Computed values

Compound  Space group  Case  Method  Remark  Result
NiTi2  Fd-3m, cubic  +2.4% [001] uniaxial strain  PET-MAD-S 1.6 (machine-learned potential)  -  energy relative to the unstrained cell 2.026 meV/atom; uniaxial stress, positive in tension 1.858 GPa
ordered Hg0.5Zn0.5S  P3m1, trigonal  -1.5% [11-20] uniaxial strain  SevenNet-l3i5 (machine-learned potential)  -  energy relative to the unstrained cell 0.808 meV/atom; uniaxial stress, positive in tension -0.737 GPa
AlInNSb  R3m, rhombohedral  -1.5% [1-100] uniaxial strain  PBE  doubtful  energy relative to the unstrained cell 0.229 meV/atom
SnAl2Ga2O8  C2/m, monoclinic  under biaxial strain of +1% in the (001) plane  PBEsol  -  energy relative to the unstrained cell 1.922 meV/atom; mean in-plane stress, positive in tension 3.109 GPa
Mg2SiGeN4  Pc  +1.5% biaxial strain in the (010) plane, other dimensions held  PBEsol  doubtful  energy relative to the unstrained cell 5.931 meV/atom
ordered In0.25Ga0.75Te  P3m1, trigonal  under biaxial strain of -0.8% in the (0001) plane  PBE+D3(BJ)  -  energy relative to the unstrained cell 1.088 meV/atom; mean in-plane stress, positive in tension -0.650 GPa
ReMoO6  Pmm2  -1.5% uniaxial strain along [010]  MACE-MPA-0 (machine-learned potential)  -  energy relative to the unstrained cell 3.901 meV/atom; uniaxial stress, positive in tension -5.762 GPa
Ni3Co3Mn2  Pmm2, orthorhombic  +6.75% [100]/[001] shear strain  PET-OMat-S (machine-learned potential)  -  energy relative to the unstrained cell 20.58 meV/atom; shear stress 8.761 GPa
BaAlGeH  P3m1  -0.75% uniaxial strain along [0001]  LDA  -  energy relative to the unstrained cell 0.202 meV/atom; uniaxial stress, positive in tension -0.424 GPa
ZnCd3O4  P-43m  +1% biaxial strain in the (001) plane  PET-OMat-S+D3(BJ) (machine-learned potential)  -  energy relative to the unstrained cell 0.614 meV/atom; mean in-plane stress, positive in tension 0.630 GPa
HgTe (mercury(II) telluride)  F-43m, cubic  +2.4% [001] uniaxial strain  revPBE+D3(BJ)  -  energy relative to the unstrained cell 0.990 meV/atom; uniaxial stress, positive in tension 0.403 GPa
Al3Ni3Zr2Y  Imm2, orthorhombic  under biaxial strain of -1.2% in the (001) plane  MACE-MPA-0 (machine-learned potential)  -  energy relative to the unstrained cell 2.844 meV/atom; mean in-plane stress, positive in tension -2.298 GPa